Computed values

Task: estimate the DFT-r2SCAN result for monoclinic calcium hexafluorotitanate (space group C2/m, No. 12).
Answer: lattice constant a 10.09 Å, lattice constant b 5.827 Å and lattice constant c 5.826 Å

Task: estimate the DFT-r2SCAN result for monoclinic Ta$_5$MoIr$_6$ (space group Cm, No. 8) (close pair).
Answer: lattice constant a 9.656 Å, lattice constant b 5.675 Å, lattice constant c 13.73 Å and shortest distance between the two Mo atoms 2.667 Å

Task: estimate the DFT-r2SCAN result for Cu substituting for Sn in SnS2 (space group Fd-3m) (25% Cu).
Answer: lattice constant a 10.23 Å, mean distance from the doped site to its 6 nearest neighbours 2.410 Å and change in volume per atom -5.924 %

Q: What does DFT-r2SCAN give for rhombohedral LaW$_8$C$_9$ (space group R3m, No. 160) (far pair)?
A: The lattice constant a is 8.982 Å, the lattice constant c is 17.22 Å and the shortest distance between the two La atoms is 5.186 Å.

Q: What does DFT-r2SCAN give for Ca2InGaN2 (space group P4mm)?
A: The lattice constant a is 3.610 Å and the lattice constant c is 7.843 Å.

Q: What does DFT-r2SCAN give for a Pb-on-Al substitution (Pb$_{Al}$) in tetragonal CoGa$_4$Al (space group I4/mcm, No. 140) (1 in 4)?
A: The lattice constant a is 6.332 Å, the lattice constant c is 9.596 Å, the mean distance from the doped site to its 2 nearest neighbours is 2.507 Å and the change in volume per atom is 4.519 %.

Task: estimate the DFT-r2SCAN result for In substituting for Ge in Hf3Ge2 (space group P4/mbm) (1 in 12).
Answer: lattice constant a 7.168 Å, lattice constant c 3.700 Å, mean distance from the doped site to its 9 nearest neighbours 2.862 Å and change in volume per atom 1.391 %

Q: What does DFT-r2SCAN give for Hf2Ni2Au (space group P4/mbm)?
A: The lattice constant a is 6.964 Å, the lattice constant c is 3.245 Å, the density is 14.17 g/cm³, the mean distance to the nearest neighbour is 2.566 Å and the shortest distance between two atoms is 2.459 Å.